Computed values

rev-vdW-DF2//r2SCAN+rVV10 predicts that the reaction Si2H6 → SiH2(SiH3)* + H* on amorphous HfO₂ surface bearing 6.7 OH groups per nm² (cell footprint 1.19 nm²) (remark: not checked against measurements; one patch of a glass that a learned potential made; other bonds change too) has a ΔE_rxn (separated reactants → adsorbed products, surface annealed) of 0.12 eV.